[r2SCAN+rVV10] Rb₂LiCdBr₅ (space group Cmc2₁, no. 36): electrons per atom (filled shells, Rb 4p) = 6.0, band centre from the valence band top (filled shells, Rb 4p) = -8.91 eV, electrons per atom (filled shells, Cd 4d) = 10, band centre from the valence band top (filled shells, Cd 4d) = -7.07 eV, electrons per atom (filled shells, Br 4p) = 5.7, band centre from the valence band top (filled shells, Br 4p) = -1.05 eV